Simulation summary

We ran PBEsol on MnFe3Co3Pt (No. 99) (remark: not the ground state) and found that its lattice parameter along the a axis is 3.571 Å and its lattice parameter c is 7.276 Å.